Simulation summary

scandium antimonide (P63/mmc, #194), under an applied pressure of 2 GPa
functional: N12
DOS near EF (about ±0.2 eV): 0.275 states/eV per atom
mean Fermi speed: 5.347 10⁵ m/s

Ge2Bi2O5 (P-3m1, #164)
functional: r²SCAN
DOS near EF (about ±0.2 eV): 0.103 states/eV per atom

CeFeGe3 (I4mm, #107), +1% [001] uniaxial strain
functional: HSE06
DOS near EF (about ±0.2 eV): 0.371 states/eV per atom
strain energy per atom: 0.912 meV/atom
uniaxial tensile stress (negative in compression): 1.602 GPa

MnNi3S4 (P-43m)
functional: PBEsol
DOS near EF (about ±0.2 eV): 0.520 states/eV per atom

ZrGaAl (P4/nmm, #129)
functional: vdW-DF-cx
DOS near EF (about ±0.2 eV): 0.418 states/eV per atom

WPt3 (P63/mmc)
functional: r2SCAN+rVV10
DOS near EF (about ±0.2 eV): 0.556 states/eV per atom

HfRuNiSi2 (I-4m2, #119)
functional: GAM
DOS near EF (about ±0.2 eV): 0.449 states/eV per atom
Hill shear modulus: 114.1 GPa
E_VRH: 292.4 GPa
second-order elastic constant C11: 299.1 GPa
second-order elastic constant C12: 201.0 GPa
second-order elastic constant C13: 156.4 GPa

Nb5In (P4/mmm, #123), (001) biaxial strain, ε = +3.6%
functional: PBEsol
DOS near EF (about ±0.2 eV): 0.764 states/eV per atom
strain energy per atom: 37.18 meV/atom
average in-plane stress (tensile positive): 8.870 GPa

Ta2Pd (I4/mmm, #139)
functional: HSE06
DOS near EF (about ±0.2 eV): 0.782 states/eV per atom
mean Fermi speed: 4.336 10⁵ m/s

Ir2CuPt (Fm-3m, #225)
functional: LDA
DOS near EF (about ±0.2 eV): 1.151 states/eV per atom
mean Fermi speed: 2.484 10⁵ m/s

ZrHfZn4 (F-43m), on the lattice of ZrTiZn4
functional: r²SCAN
DOS near EF (about ±0.2 eV): 1.136 states/eV per atom

Ba4PtP (P2/m, #10), (010) biaxial strain, ε = -1%
functional: HSE06
DOS near EF (about ±0.2 eV): 0.525 states/eV per atom

MnPd5P (P4/mmm), on the lattice of MnNi5P
functional: PBEsol
DOS near EF (about ±0.2 eV): 0.229 states/eV per atom
spin polarisation of the electronic states near the Fermi level: 64.69 %
highest spin moment of any atom: 3.510 Bohr magnetons

LaNi2Ga2 (I4/mmm, #139)
functional: r2SCAN+rVV10
DOS near EF (about ±0.2 eV): 0.850 states/eV per atom

TaNb2SiC4 (P3m1, #156)
functional: r²SCAN
DOS near EF (about ±0.2 eV): 0.473 states/eV per atom

MgScCu2 (Fm-3m, #225)
functional: LDA
DOS near EF (about ±0.2 eV): 0.717 states/eV per atom
mean Fermi speed: 4.754 10⁵ m/s